{"formula": "orthorhombic Pd3Se(100) surface", "sg": "Cmcm", "case": "film 3.8 angstroms in thickness", "xc": "GGA-PBEsol", "work function [eV]": 4.54}